Pb5SnSe4S2 (space group P2/m) by DFT (PBEsol) -> E_f -0.5 eV atom⁻¹
InGaNAs (space group Pmc2_1), oxygen at the nitrogen position (O_N), 1 in 8 by DFT (r2SCAN) -> lattice constant a 3.864 Å, lattice parameter b 6.562 Å, lattice parameter c 5.949 Å, doped-site bond distance d_avg, averaged over the 4 nearest neighbours 2.177 Å, relative variation of the volume per atom 0.974 %
BaCuSn (space group P-6m2) by hybrid DFT (HSE06) -> DOS within ~0.4 eV of EF 0.530 states/eV per atom
NiAgAl2 (space group P4/mmm) by DFT (r2SCAN) -> E_f -0.4 eV atom⁻¹